Calculated properties

[DFT (PBE)] Au2CuIn (space group Pmmm): formation enthalpy = -0.08 eV atom⁻¹
[PET-OMat-S (machine-learned potential)] Co2NiIrAl4 (space group P4/mmm), 2 + 2 superlattice: formation enthalpy = -0.69 eV atom⁻¹
[SevenNet-0 (machine-learned potential)] BaPbHfSnO6 (space group P4/mmm, #123), 2/2 SL: formation enthalpy = -2.41 eV atom⁻¹
[SevenNet-0+D3(BJ) (machine-learned potential)] WMoS4 (space group P-6m2, #187): formation enthalpy = -1.03 eV atom⁻¹
[rev-vdW-DF2] Sn2Ge2SSeTe2 (space group Pm), 4 + 4 superlattice: formation enthalpy = -0.26 eV atom⁻¹
[PBE+D3(BJ)] GaTe, ultrathin sheet: formation enthalpy = -0.24 eV atom⁻¹
[DFT (PBEsol)] Ti4GaSn (space group P-3m1, #164), 2/2 SL: formation enthalpy = -0.41 eV atom⁻¹
[DFT-LDA] CdBr2, ultrathin sheet: formation enthalpy = -1.10 eV atom⁻¹